First-principles data

r2SCAN+rVV10 run on AuBaC6 (Immm) finished: enthalpy of formation = -0.20 eV/atom
HSE06 run on Sr2(SO4)2·H2O (P3_121) finished: computed direct band gap = 7.50 eV